formula	space group	theory	remark	calculated band gap [eV]
Ge2C3	C2/m	HSE	doubtful: two programs disagree under PBEsol	1.26
AlTi2	I4/mmm	HSE	-	0.00